According to LAK on r²SCAN geometries, an In atom (with a share of the trapped electrons; neighbours O at 2.11, 2.12, 2.26 and 2.41 Å; nearest metal Ga at 2.64 Å; 4.52 Å from the defect) at interstitial H (charge -1; as a hydroxyl; nearest metals Ga at 2.4 Å, Zn at 2.6 Å, In at 2.8 Å, Ga at 3.1 Å and Zn at 3.3 Å) in amorphous InGaZnO4 (remark: such values missed their lab check, which had only other elements; a learned potential made the glass; metals trap two of the electrons, and in HSE06 such forms are almost never as stable as charge +1; includes a lasting rearrangement of the glass) has a QCC C_Q for In-115 of -309 MHz and a quadrupolar asymmetry parameter ηQ of 0.64.